At the HSE06-D3//r2SCAN+rVV10 level, Pt(MeCp)Me3 adsorbed on fluorinated rutile TiO2(110), with 5.2 terminal F and 5.2 bridging F per nm² (coverage 0.87 per nm², intact) (remark: not checked against measurements; its spin isn't that in which it was relaxed; the program warned about an electronic state; the gap nearly closes, so it's sensitive to the cell and method; depends on the slab's thickness; the surface is metastable, as it has a lower form) shows an electronic adsorption energy ΔE<sub>ads</sub>, exothermic negative of -0.74 eV.

At the rev-vdW-DF2//r2SCAN+rVV10 level, SF<sub>6</sub> adsorbate on a fluorinated wurtzite-type ZnO(10-10) slab, 11.9 F atoms/nm² (intact molecule, surface coverage 0.75 nm^-2) (remark: not checked against measurements; the surface is metastable, as it has a lower form) shows an electronic adsorption energy ΔE<sub>ads</sub>, exothermic negative of -0.20 eV.

At the RPBE//rev-vdW-DF2 level, atomic I adsorbate on Si-terminated PtSi(011), indexed with b < a < c, with a preadsorbed Si density of 15.8 per nm² (in-plane cell area 1.58 nm²) (remark: the same calculation in rev-vdW-DF2 missed its lab check on clean surfaces; the surface itself rearranges; the layer rearranges into a lower form than its reference; the search may have missed a lower arrangement of the layer) shows an adsorbate binding energy (negative = attractive) of -2.27 eV and an E<sub>ads</sub> − E<sub>ads</sub>(clean surface), positive if weaker of 0.04 eV.

According to HSE06-D3//r2SCAN+rVV10, AlEt3 adsorbed on aminated monoclinic HfO2(001), with 3.8 bridging NH2 and 3.8 bridging OH per nm² (intact molecule, surface coverage 0.95 nm^-2) (remark: not checked against measurements; counts from the monomer, though the vapour can be largely dimers; the surface is metastable, as it has a lower form) has an electronic adsorption energy ΔE<sub>ads</sub>, exothermic negative of -1.96 eV.

According to optB88-vdW//rev-vdW-DF2, CH<sub>3</sub>Br adsorbate on D0₂₃-type ZrAl<sub>3</sub>(110), Al termination (remark: the same calculation in rev-vdW-DF2 missed its lab check) has an adsorbate binding energy (negative = attractive) of -0.46 eV and a formation energy (gas-phase references: CH<sub>4</sub>, HBr, H<sub>2</sub>) of 0.27 eV.

According to r2SCAN+rVV10, EtOH on the clean NiO(100) surface (intact molecule, surface coverage 0.73 nm^-2) (remark: not checked against measurements; no Hubbard U) has an electronic adsorption energy ΔE<sub>ads</sub>, exothermic negative of -0.96 eV.

At the rev-vdW-DF2 level, CuCl(ads) on θ-CuAl<sub>2</sub>(001) (Al-term., 19.2 H/nm² preadsorbed) (in-plane cell area 1.46 nm²) (remark: this method missed its lab check on clean surfaces) shows an adsorbate binding energy (negative = attractive) of -3.67 eV.

According to HSE06-D3//r2SCAN+rVV10, SiHMe3 adsorbed on bare GaN(10-10) (intact molecule, surface coverage 1.01 nm^-2) (remark: not checked against measurements; at best metastable, as a reacted form is lower in r2SCAN+rVV10) has an electronic adsorption energy ΔE<sub>ads</sub>, exothermic negative of -1.05 eV.

According to optB88-vdW//rev-vdW-DF2, H2O adsorbed on Mo(321) precovered with 3.6 N(CH3)2 per nm² (1.11 nm² cell) (remark: the same calculation in rev-vdW-DF2 missed its lab check on clean surfaces) has an adsorbate binding energy (negative = attractive) of -0.54 eV and an E<sub>ads</sub> − E<sub>ads</sub>(clean surface), positive if weaker of 0.31 eV.

At the optB88-vdW//rev-vdW-DF2 level, SiFI3 adsorbed on Si-terminated Mo5Si3(110) (remark: the same calculation in rev-vdW-DF2 missed its lab check) shows an adsorbate binding energy (negative = attractive) of -0.87 eV and a formation energy (gas-phase reference states: HF, SiH<sub>4</sub>, HI, H<sub>2</sub>) of -4.14 eV.

At the vdW-DF2 level, CH3COOH(ads) on clean Ru(10-10) (intact molecule, surface coverage 1.09 nm^-2) (remark: the same calculation in r2SCAN+rVV10 missed its lab check) shows an electronic adsorption energy ΔE<sub>ads</sub>, exothermic negative of -0.52 eV.

According to RPBE-D3//r2SCAN+rVV10, O<sub>3</sub> on pristine rutile-type GeO<sub>2</sub>(110) (intact molecule, surface coverage 0.93 nm^-2) (remark: depends on the slab's thickness) has an electronic adsorption energy ΔE<sub>ads</sub>, exothermic negative of -0.43 eV.

At the optB88-vdW//rev-vdW-DF2 level, HCl on Ni-terminated δ-Ni<sub>2</sub>Si(100) (b < a < c setting) with 9.6 SiCl nm⁻² preadsorbed (in-plane cell area 1.05 nm²) (remark: the same calculation in rev-vdW-DF2 missed its lab check on clean surfaces) shows an adsorbate binding energy (negative = attractive) of -0.25 eV.

At the vdW-DF2 level, (dimethylamino)silane on clean Re(0001) (intact molecule, surface coverage 0.95 nm^-2) (remark: the same calculation in r2SCAN+rVV10 missed its lab check) shows an electronic adsorption energy ΔE<sub>ads</sub>, exothermic negative of -1.73 eV.

At the HSE06-D3//r2SCAN+rVV10 level, HBr adsorbed on fluorinated hexagonal La2O3(0001), with 15.0 F per nm² (coverage 0.83 per nm², intact) (remark: not checked against measurements; one of several forms of this termination; the surface is metastable, as it has a lower form; at best metastable, as a reacted form is lower in r2SCAN+rVV10) shows an electronic adsorption energy ΔE<sub>ads</sub>, exothermic negative of -0.42 eV.

According to r2SCAN+rVV10//rev-vdW-DF2, SiH<sub>3</sub>N(CH<sub>3</sub>)<sub>2</sub>/Si-terminated Mo<sub>3</sub>Si(110) with an O precoverage of 16.3 nm⁻² (in-plane cell area 1.35 nm²) (remark: the same calculation in rev-vdW-DF2 missed its lab check on clean surfaces; the surface itself rearranges; the layer rearranges into a lower form than its reference; it may split as it lands; the search may have missed a lower arrangement of the layer; may include a further rebuilding of the surface) has an adsorbate binding energy (negative = attractive) of -2.41 eV.

According to rev-vdW-DF2, SiH2Cl2 adsorbed on Si-terminated IrSi(011) (axes b < a < c) precovered with 2.5 CH2CHCH2 per nm² (in-plane cell area 1.57 nm²) (remark: this method missed its lab check on clean surfaces) has an adsorbate binding energy (negative = attractive) of -0.37 eV.

According to r2SCAN+rVV10//rev-vdW-DF2, the CH<sub>3</sub>I–NiSi(010) adsorption system (nickel/silicon surface termination, Miller indices in the b < a < c setting) (remark: the same calculation in rev-vdW-DF2 missed its lab check) has an adsorbate binding energy (negative = attractive) of -0.73 eV and a formation energy (gas-phase references: CH<sub>4</sub>, HI, H<sub>2</sub>) of 0.00 eV.

According to rev-vdW-DF2//r2SCAN+rVV10, WCl<sub>5</sub>(ads) on Si<sub>0.5</sub>Ge<sub>0.5</sub>(100)-(2×1)-Cl, with two Cl per dimer, one on each atom (intact molecule, surface coverage 0.82 nm^-2) (remark: not checked against measurements; one random arrangement of the alloy) has an electronic adsorption energy ΔE<sub>ads</sub>, exothermic negative of -0.35 eV.

At the ωB97M-V//r2SCAN+rVV10 level, NF<sub>3</sub>/MgO(100), clean surface (intact molecule, surface coverage 0.71 nm^-2) (remark: not checked against measurements; at best metastable, as a reacted form is lower in r2SCAN+rVV10) shows an electronic adsorption energy ΔE<sub>ads</sub>, exothermic negative of -0.31 eV.

According to optB88-vdW//rev-vdW-DF2, Ir(C<sub>2</sub>H<sub>4</sub>)<sub>2</sub>(acac)* on Ir(100) (acac: acetylacetonate) (remark: the same calculation in rev-vdW-DF2 missed its lab check) has an adsorbate binding energy (negative = attractive) of -3.46 eV and a formation energy relative to Ir(s), CH<sub>4</sub>(g), H<sub>2</sub>O(g) and H<sub>2</sub>(g) of 6.78 eV.

According to RPBE//rev-vdW-DF2, Pt(CH3)2(cod) adsorbed on Pt(111) (cod: 1,5-cyclooctadiene) (remark: the same calculation in rev-vdW-DF2 missed its lab check) has an adsorbate binding energy (negative = attractive) of 0.37 eV and a formation energy E<sub>f</sub> with respect to solid platinum and gaseous CH<sub>4</sub> and H<sub>2</sub> of 11.62 eV.

According to vdW-DF2, Ti(0001) with adsorbed CF<sub>4</sub> and no other surface species or termination layer (intact molecule, surface coverage 0.84 nm^-2) (remark: the same calculation in r2SCAN+rVV10 missed its lab check; the program warned about an electronic state) has an electronic adsorption energy ΔE<sub>ads</sub>, exothermic negative of -0.13 eV.

At the rev-vdW-DF2//r2SCAN+rVV10 level, AsH<sub>3</sub>(ads) on bare β-phase Si<sub>3</sub>N<sub>4</sub>(0001) (intact molecule, surface coverage 0.67 nm^-2) (remark: not checked against measurements; the surface is metastable, as it has a lower form; at best metastable, as a reacted form is lower in r2SCAN+rVV10) shows an electronic adsorption energy ΔE<sub>ads</sub>, exothermic negative of -1.39 eV.